Formula & Case & Method & Remark & Result \\
\hline
amorphous HfO2 with 6.7×10¹⁴ OH/cm² & reaction O-H* + Hf(OiPr)4 → O-Hf(OiPr)3* + iPrOH (Hf(OiPr)4 = tetraisopropoxohafnium) at a full inhibitor layer of (dimethylamino)trimethylsilane (bound by SiMe3(NMe2) + H* → SiC3H9* + C2H7N; 2.5 per nm²), cell footprint 1.19 nm², gas pressure set to 10 Pa & transition-state theory on ωB97M-V//r2SCAN+rVV10 & not checked against measurements; a surface atom is drawn up, over an unknown barrier; crowded by its periodic images; from a constrained structure, not a true saddle; one patch of a glass that a learned potential made; the top may be a constrained point on the way into the layer; with estimated vibrations & log10 of the net turnover frequency in s⁻¹ at 150 °C, neglecting competing reactions -6.4; log10 of the net turnover frequency in s⁻¹ at 250 °C, neglecting competing reactions -6.0; log10 of the net turnover frequency in s⁻¹ at 350 °C, neglecting competing reactions -5.7 \\
bare cubic TaN(100), distorted & tetrakis(dimethylamido)hafnium adsorbed on a full inhibitor layer of bis(dimethylamino)dimethylsilane (bound by SiMe2(NMe2)2 → SiC4H12N* + C2H6N*; 1.3 per nm²), less one molecule per cell,, cell footprint 1.54 nm² & rev-vdW-DF2//r2SCAN+rVV10 & not checked against measurements; its electronic state is in doubt; the ideal slab's distortion is peculiar to this cell & energy change on adsorption of the intact molecule (negative if bound) -3.02 eV \\
clean Ru(0001) & dicobalt hexacarbonyl tert-butylacetylene adsorbed on a full inhibitor layer of aniline (bound by aniline → C6H6N* + ½ H2; 1.9 per nm²), cell footprint 1.57 nm², gas pressure set to 10 Pa & transition-state theory on optB88-vdW//r2SCAN+rVV10 & not checked against measurements; with estimated vibrations & log10 θ_mol,eq (fractional, non-reactive) at 250 °C -3.5 \\
amorphous SiO2 with 4.1×10¹⁴ OH/cm² & reaction O-[C3H9Si]* + LaCp3 → O-La(C5H5)2* + [C3H9Si]C5H5 (LaCp3 = tris(cyclopentadienyl)lanthanum) at a full inhibitor layer of (dimethylamino)trimethylsilane (bound by SiMe3(NMe2) + H* → SiC3H9* + C2H7N; 2.8 per nm²), less one molecule per cell,, cell footprint 1.45 nm², gas pressure set to 10 Pa & transition-state theory on rev-vdW-DF2//r2SCAN+rVV10 & not checked against measurements; one patch of a glass that a learned potential made; the slab has a lower form; with estimated vibrations & common logarithm of the forward reaction rate coefficient (per second, from the adsorbed state) at 250 °C -17.7 \\